{"compound": "Hf4CN3", "space_group": "C2/m, #12", "system": "starting from C2/m structure 2", "method": "DFT (r2SCAN)", "shortest distance from Hf to another atom [Å]": 2.227}
{"compound": "HfS2 (hafnium disulphide)", "space_group": "P21/c, #14", "method": "DFT (PBE)", "shortest distance from Hf to another atom [Å]": 2.486}